crystal; space group; case; method; remark; result
LuAgSSe; R3̄m, #166; -1.5% (112̄0) biaxial strain; r2SCAN; -; "c lattice constant 32.85 Å; calculated density 7.343 g/cm³; mean nearest-neighbour distance 2.667 Å; minimum distance from Se to its nearest neighbors 2.721 Å; longest Se–neighbour distance in the first coordination sphere 3.087 Å; relative change in the (112̄0) interplanar spacing 2.142 %"
CuIn₃Sb₂Te₂; P4̄m2, #115; -3% axial strain in the [100] direction; HSE06; -; calculated E_gap 0.45 eV
Hf2ZrS6; Cm; -; r2SCAN+D3(BJ); doubtful: it includes the strain energy of another functional's geometry; E_f -1.83 eV atom⁻¹
ZrAg₅O₃; P31m, #157; -; r2SCAN; without LO-TO splitting; ω_max(Γ) 682 cm^-1
In₃Ga₂As₂Bi₃; R3m, #160; -; GAM; -; cell volume per atom 35.7 Å³/atom
SnSi₃; Pmma, #51; -3% axial strain in the [001] direction; HSE06; -; density of states within about 0.2 eV of the Fermi energy 0.060 states/eV per atom
LiHfPtTl; F-43m; -; PBEsol; -; E_f -0.56 eV atom⁻¹
Hf₂TaRu; P4/mmm, #123; -; r2SCAN; -; "ρλ figure of merit for basal-plane transport 6.716 10⁻¹⁶ Ω m²; c-axis resistivity–mean free path product 18.66 10⁻¹⁶ Ω m²"
MgCd₂ZnO₄; Amm2, #38; -; PBEsol; -; cell volume per atom 13.8 Å³/atom
CaSn₂; P2₁/m, #11; -; r2SCAN; -; calculated E_gap 0.00 eV
HfNb2N3; P-6m2; -; r2SCAN; -; "length of lattice vector a 3.016 Å; c lattice constant 16.69 Å; calculated density 10.27 g/cm³; mean nearest-neighbour distance 2.217 Å"
Y₂SbAs; P4/mmm, #123; -; LAK; -; YSb–YAs mixing energy (Fm3̄m endmembers as reference) 65.27 meV/atom